{"formula": "Si(111) with one H on each top Si atom", "case": "etch step (*Si)GeI3 + H(g) → *Si• + GeHI3(g) (H• breaking the last Ge-Si back bond, from the Ge side), periodic surface cell, 1.15 nm² in area", "xc": "HSE06-D3(BJ)//r2SCAN+rVV10 with a ωB97M-V cluster correction", "remark": "not checked against measurements", "adsorption energy of the reactant in the initial state, negative when bound [eV]": 0.05, "reaction energy at infinite separation of both reactants and products [eV]": -0.24}
{"formula": "(101)-oriented α-cristobalite SiO2 with 4.9 single surface silanol groups per square nanometer", "case": "etch step (*O)2GeF2 + H2O(g) → (*O)GeF2(OH) + *OH (H2O breaking the Ge-O back bond; once the site has reacted with 1 HF; Ge in place of the reacting Si atom), simulation box with 1.63 nm² in-plane area", "xc": "RPBE//r2SCAN+rVV10", "remark": "not checked against measurements", "energy of adsorption before reaction (negative = favourable) [eV]": 0.12, "E_rxn (product minus isolated reactants) [eV]": 0.46, "energy change on forming the product from the separated reactants at the most favourable site identified [eV]": -0.11}
{"formula": "Al(Me-amd)(CH3) adsorbed on Cu(111)", "case": "Me-amd: N,N'-dimethylacetamidinate", "xc": "r2SCAN+rVV10//rev-vdW-DF2", "remark": "the same calculation in rev-vdW-DF2 missed its lab check", "formation energy w.r.t. Al(s) + CH4(g) + NH3(g) + H2(g) [eV]": 3.11}
{"formula": "gaseous Al2C12H38N4 in the saturated vapor over solid Al(tmeda)H3", "case": "crystallizing as chains in P21/c, with Z = 4 for the primitive cell", "xc": "rev-vdW-DF2", "remark": "this method missed its lab check on differences between like compounds; melting and decomposition are ignored; this method overstates metal-organics' vapor pressures, on average over tenfold; this functional's sublimation energies depend on the pseudopotentials", "amount fraction at the temperature at which the equilibrium vapour pressure is 1 Torr": 5.8e-06}